Calculated properties

(123) tetragonal Cu2BeGeS4 surface (I-4)
functional: r²SCAN
remark: may be polar
E_surf: 0.65 J/m2

(001) monoclinic Tm2Te4O11 surface (C2/c)
functional: r²SCAN
E_surf: 0.30 J/m2

(11-1) triclinic Hf3SnO8 surface (P1)
functional: r²SCAN
E_surf: 1.38 J/m2

cubic perovskite BaNbO3 (Pm-3m), (310) surface
functional: r²SCAN
E_surf: 1.46 J/m2

(0001) rhombohedral GaSb2Te4 surface (R-3m)
functional: r2SCAN+rVV10
E_surf: 0.18 J/m2

CuGaSiSe4 (I-4), (101) surface
functional: r²SCAN
remark: may be polar
E_surf: 0.51 J/m2

Sr2OsTaO6 (C2/m), (11-2) surface
functional: r²SCAN
E_surf: 1.35 J/m2

Tl3S2 (Pm), (11-2) surface
functional: r2SCAN+rVV10
E_surf: 0.36 J/m2

(20-21) hexagonal SrPd5 surface (P6/mmm)
functional: r2SCAN+rVV10
E_surf: 1.63 J/m2

(010) monoclinic ordered CsTe0.5Se1.5 surface (P21/c)
functional: r2SCAN+rVV10
E_surf: 0.21 J/m2

Mn3Ge2 (R-3m), (0001) surface
functional: r²SCAN
E_surf: 1.34 J/m2

(0001) rhombohedral RbCd4P3 surface (R-3m)
functional: r²SCAN
E_surf: 0.42 J/m2